Computed values

According to r2SCAN meta-GGA, Au1 Li1 Nd4 O8 (#65) has a m_h* (∥ c) of 1.8 m0 and an effective mass of holes in the a direction of 2.1 m0. According to r2SCAN meta-GGA, Ac3 N6 P2 Y1 (#164) has a m_h (∥ ab) of 2.0 m0 and a m_h* (∥ c) of 1.1 m0. According to r²SCAN+rVV10, KGaThCl6 (P-31c) has a m_h (∥ ab) of 1.1 m0 and a m_h* (∥ c) of 1.1 m0. At the r2SCAN meta-GGA level, Cs1 F3 H2 (#19) shows an effective mass of holes in the a direction of 29 m0 and a m_h* (∥ c) of 33 m0.